Calculated properties

Task: estimate the harmonic transition-state theory on RPBE//rev-vdW-DF2 result for HCOOH(ads) → COOH(ads) + H(ads) on Mo(110) at a CO precoverage of 10.7 nm⁻² (surface cell area 1.12 nm²) (remark: the barrier may be too high, as the path starts above the reactants' lowest state; the reactant is unbound in this method, so this means little).
Answer: log10 of the rate constant of the forward reaction in s⁻¹ at 200 °C 2.4, log10 of the rate constant of the forward reaction in s⁻¹ at 300 °C 4.3 and log10 of the rate constant of the forward reaction in s⁻¹ at 400 °C 5.6

Q: What does harmonic transition-state theory on RPBE//rev-vdW-DF2 give for PtF6(a) → PtF5(a) + F(a) on the Pt(111) facet?
A: The log10 of the rate constant of the forward reaction in s⁻¹ at 200 °C is 3.4, the log10 of the rate constant of the forward reaction in s⁻¹ at 300 °C is 5.1, the log10 of the rate constant of the forward reaction in s⁻¹ at 400 °C is 6.3, the log₁₀(k_−1/s⁻¹), reverse step, per site with θ = 1 for each reacting adsorbate, T = 300 °C is 4.3 and the log10 of the reaction probability per incident gas molecule at 300 °C is 0.0.

Q: What does harmonic transition-state theory on r2SCAN+rVV10//rev-vdW-DF2 give for the elementary step Rh(acac)(CO)2(ads) → Rh(acac)(CO)(ads) + CO(ads) on C2H5-precovered Rh(111) (5.1 C2H5/nm²) (1.57 nm² cell, acac: acetylacetonate) (remark: the same calculation in rev-vdW-DF2 missed its lab check on clean surfaces' barriers; the slab's lower magnetic state isn't used; may be too fast, as any rise to the separated fragments isn't counted)?
A: The log10 of the rate constant of the forward reaction in s⁻¹ at 200 °C is 10.1, the log10 of the rate constant of the forward reaction in s⁻¹ at 300 °C is 10.6, the log10 of the rate constant of the forward reaction in s⁻¹ at 400 °C is 11.0 and the log10 of the reactive uptake coefficient at 300 °C, excluding site blocking by the layer is 0.0.

Task: estimate the harmonic transition-state theory on r2SCAN+rVV10//rev-vdW-DF2 result for the reaction Pt(CH2CHCH2)2* → Pt(CH2CHCH2)(CH2CHCH)* + H* on Si-terminated PtSi(011) (axes b < a < c) precovered with 2.5 H per nm² (surface cell area 1.58 nm²) (remark: the same calculation in rev-vdW-DF2 missed its lab check on clean surfaces' barriers; the barrier may be too low, as DFT didn't follow the whole path; may be too fast, as any rise to the separated fragments isn't counted).
Answer: log10 of the rate constant of the forward reaction in s⁻¹ at 200 °C 4.3, log10 of the rate constant of the forward reaction in s⁻¹ at 300 °C 5.8, log10 of the rate constant of the forward reaction in s⁻¹ at 400 °C 6.9 and log10 of the reactive uptake coefficient at 300 °C, excluding site blocking by the layer 0.0